Simulation summary

We ran PBEsol ΔSCF on r²SCAN+rVV10 geometries on a surface Si atom (bonded to H and 2 Si, and to Al of the adsorbate; 0.2 Å above the adsorbate-free surface's top heavy atom) beside reacted AlMe2(OiPr) (inserted into a surface Si-Si bond) on Si(100)-(2×1), with one H on each dimer atom (coverage 0.85 per nm²) (remark: its lab check passed, but had no case like this; other products may be lower) and found that its BE(Si 2p3/2) relative to E_vac of the surface prior to adsorption (single-line experimental calibration) is 103.65 eV and its Si 2p3/2 CLS relative to the substrate component is -0.34 eV.